[r²SCAN+rVV10] trigonal RbLaMgCl6 [P-31c, no. 163]: Rb 4p electron count per atom (filled states) = 6.0, occupied Rb 4p band center relative to the valence band maximum = -7.92 eV, La 5d electron count per atom (filled states) = 1.5, La 4f electron count per atom (filled states) = 0.2, occupied La 4f band center relative to the valence band maximum = -0.47 eV, Cl 3p electron count per atom (filled states) = 5.6